Simulation summary

Compound	System	Method	Remark	Result
(OH + H)/Si0.5Ge0.5(100) (Si–OH and Ge–H on each dimer, alternate sides of the row)	C atom (in C5H2F6O2; bonded to O and 2 C) of reacted hexafluoroacetylacetone (enol) (inserted into a surface Ge-Si bond), coverage 0.82 per nm²	r2SCAN ΔSCF on r2SCAN+rVV10 geometries	not checked against measurements; one random arrangement of the alloy; other products may be lower	initial-state part of the C 1s shift (relative to C bonded to O and 2 C in gaseous Hhfac, 1.31, 1.36 and 1.52 Å from its heavy neighbours) -1.64 eV
hydrogen-terminated diamond (001) (2×1) surface	reaction SiH3(g) + H* → SiH4(g) (abstraction by a radical) at a surface C atom, 1.01 nm² cell	r2SCAN+rVV10	-	ZPE contribution to the surface reaction barrier Ea, referenced to the adsorbed reactant -0.15 eV; zero-point energy correction to the transition-state energy relative to the separated reactants -0.12 eV; zero-point correction to E_ads before reaction 0.03 eV; ZPE correction to the reaction energy, separated reactants → separated products -0.07 eV